{"formula": "Bi4PbHg3Li2", "sg": "P4/mmm, #123", "xc": "r2SCAN", "flat-surface solar absorptance [%]": 16, "plasmonic figure of merit −ε′/ε″ at 633 nm": 1.68, "reflectivity at 633 nm [%]": 82, "T_vis (daylight, 10 nm thick film) [%]": 24, "reflectance difference between polarizations at 633 nm [points]": 3, "principal plasma energy ratio ħω_p,mid/ħω_p,max": 1}
{"formula": "Pd2SrSi2", "sg": "I4/mmm, #139", "xc": "r2SCAN", "flat-surface solar absorptance [%]": 36, "plasmonic figure of merit −ε′/ε″ at 633 nm": 1.00, "reflectivity at 633 nm [%]": 67, "T_vis (daylight, 10 nm thick film) [%]": 51, "reflectance difference between polarizations at 633 nm [points]": 18, "mean interband contribution to Im ε between 800 and 2500 nm": 25.8}
{"formula": "SnMg3", "sg": "I4/mmm, #139", "xc": "r2SCAN", "flat-surface solar absorptance [%]": 24, "plasmonic figure of merit −ε′/ε″ at 300 nm": 2.77, "reflectivity at 300 nm [%]": 82, "T_vis (daylight, 10 nm thick film) [%]": 12, "reflectance difference between polarizations at 300 nm [points]": 2}
{"formula": "In5Mg4Ca", "sg": "P4/m, #83", "xc": "r2SCAN", "flat-surface solar absorptance [%]": 20, "plasmonic figure of merit −ε′/ε″ at 532 nm": 1.15, "reflectivity at 532 nm [%]": 76, "T_vis (daylight, 10 nm thick film) [%]": 18, "reflectance difference between polarizations at 532 nm [points]": 9}
{"formula": "ZnHgLi2", "sg": "Fm-3m, #225", "xc": "r2SCAN+rVV10", "flat-surface solar absorptance [%]": 17, "plasmonic figure of merit −ε′/ε″ at 555 nm": 1.42, "reflectivity at 555 nm [%]": 80, "T_vis (daylight, 10 nm thick film) [%]": 19, "reflectance difference between polarizations at 555 nm [points]": 0, "principal plasma energy ratio ħω_p,mid/ħω_p,max": 1}
{"formula": "PtCd3", "sg": "P4/mmm", "xc": "r2SCAN", "flat-surface solar absorptance [%]": 23, "plasmonic figure of merit −ε′/ε″ at 633 nm": 1.10, "reflectivity at 633 nm [%]": 75, "T_vis (daylight, 10 nm thick film) [%]": 32}
{"formula": "CsCl-type HgCa", "sg": "Pm-3m, #221", "xc": "r2SCAN", "flat-surface solar absorptance [%]": 25, "plasmonic figure of merit −ε′/ε″ at 250 nm": 0.22, "reflectivity at 250 nm [%]": 39, "T_vis (daylight, 10 nm thick film) [%]": 54}
{"formula": "Ti5LiN6", "sg": "C2/m, #12", "xc": "r2SCAN", "flat-surface solar absorptance [%]": 48, "T_vis (daylight, 200 nm thick film) [%]": 1, "principal plasma energy ratio ħω_p,mid/ħω_p,max": 0.78}
{"formula": "SnPtSr", "sg": "Pnma, #62", "xc": "r2SCAN", "flat-surface solar absorptance [%]": 45, "plasmonic figure of merit −ε′/ε″ at 633 nm": 0.26, "reflectivity at 633 nm [%]": 51, "T_vis (daylight, 10 nm thick film) [%]": 42, "reflectance difference between polarizations at 633 nm [points]": 14, "mean interband contribution to Im ε between 800 and 2500 nm": 34.6}
{"formula": "Al3ZnPd4", "sg": "Im-3m, #229", "xc": "r2SCAN", "flat-surface solar absorptance [%]": 23, "plasmonic figure of merit −ε′/ε″ at 633 nm": 4.02, "reflectivity at 633 nm [%]": 86, "T_vis (daylight, 10 nm thick film) [%]": 68}
{"formula": "NaTi2NbS6", "sg": "P-31m", "xc": "r2SCAN+rVV10", "flat-surface solar absorptance [%]": 64, "plasmonic figure of merit −ε′/ε″ at 633 nm": 0.00, "reflectivity at 633 nm [%]": 43}
{"formula": "NbSn2", "sg": "Fddd", "xc": "r2SCAN+rVV10", "flat-surface solar absorptance [%]": 45, "plasmonic figure of merit −ε′/ε″ at 1550 nm": 0.36, "reflectivity at 1550 nm [%]": 72, "reflectance difference between polarizations at 1550 nm [points]": 11}
{"formula": "NbTa8", "sg": "I4/mmm, #139", "xc": "r2SCAN", "flat-surface solar absorptance [%]": 32, "plasmonic figure of merit −ε′/ε″ at 633 nm": 0.56, "reflectivity at 633 nm [%]": 51, "luminous transmittance T_lum at a film thickness of 10 nm [%]": 43}
{"formula": "Cu6BaP2", "sg": "P4/mmm, #123", "xc": "r2SCAN+rVV10", "flat-surface solar absorptance [%]": 49, "plasmonic figure of merit −ε′/ε″ at 633 nm": 0.00, "reflectivity at 633 nm [%]": 46}
{"formula": "HfGa3N4", "sg": "P3m1, #156", "xc": "r2SCAN", "flat-surface solar absorptance [%]": 67, "plasmonic figure of merit −ε′/ε″ at 633 nm": 0.00, "reflectivity at 633 nm [%]": 35, "T_vis (daylight, 10 nm thick film) [%]": 76, "reflectance difference between polarizations at 633 nm [points]": 13, "principal plasma energy ratio ħω_p,mid/ħω_p,max": 1}
{"formula": "Bi4SnCd3Rb2", "sg": "P-4m2, #115", "xc": "r2SCAN+rVV10", "flat-surface solar absorptance [%]": 57, "plasmonic figure of merit −ε′/ε″ at 633 nm": 0.00, "reflectivity at 633 nm [%]": 40, "T_vis (daylight, 10 nm thick film) [%]": 23, "reflectance difference between polarizations at 633 nm [points]": 5, "principal plasma energy ratio ħω_p,mid/ħω_p,max": 0.93}
{"formula": "Sc2SnC", "sg": "P63/mmc", "xc": "r2SCAN+rVV10", "flat-surface solar absorptance [%]": 47, "plasmonic figure of merit −ε′/ε″ at 633 nm": 0.20, "reflectivity at 633 nm [%]": 58}
{"formula": "zirconium silicon selenide", "sg": "P4/nmm, #129", "xc": "r2SCAN+rVV10", "flat-surface solar absorptance [%]": 53, "plasmonic figure of merit −ε′/ε″ at 633 nm": 0.00, "reflectivity at 633 nm [%]": 42, "T_vis (daylight, 10 nm thick film) [%]": 31, "reflectance difference between polarizations at 633 nm [points]": 0, "principal plasma energy ratio ħω_p,mid/ħω_p,max": 1}
{"formula": "Lu2B", "sg": "P-3m1, #164", "xc": "r2SCAN", "flat-surface solar absorptance [%]": 44, "plasmonic figure of merit −ε′/ε″ at 633 nm": 0.33, "reflectivity at 633 nm [%]": 55, "reflectance difference between polarizations at 633 nm [points]": 2, "principal plasma energy ratio ħω_p,mid/ħω_p,max": 1}
{"formula": "bismuth antimonide", "sg": "Fm-3m, #225", "xc": "r2SCAN+rVV10", "flat-surface solar absorptance [%]": 4, "plasmonic figure of merit −ε′/ε″ at 532 nm": 12.20, "reflectivity at 532 nm [%]": 97, "T_vis (daylight, 10 nm thick film) [%]": 23}
{"formula": "InCa2N", "sg": "Cmcm, #63", "xc": "r2SCAN", "flat-surface solar absorptance [%]": 52, "T_vis (daylight, 200 nm thick film) [%]": 0.0}
{"formula": "NaInTa2S4", "sg": "R-3m", "xc": "r2SCAN+rVV10", "flat-surface solar absorptance [%]": 62, "plasmonic figure of merit −ε′/ε″ at 633 nm": 0.00, "reflectivity at 633 nm [%]": 31, "T_vis (daylight, 10 nm thick film) [%]": 49, "reflectance difference between polarizations at 633 nm [points]": 6, "principal plasma energy ratio ħω_p,mid/ħω_p,max": 1}
{"formula": "Li2AuBi2", "sg": "I41/amd", "xc": "r2SCAN+rVV10", "flat-surface solar absorptance [%]": 46}
{"formula": "TiTeSe", "sg": "P2/m, #10", "xc": "r2SCAN", "flat-surface solar absorptance [%]": 59, "T_vis (daylight, 200 nm thick film) [%]": 0.0}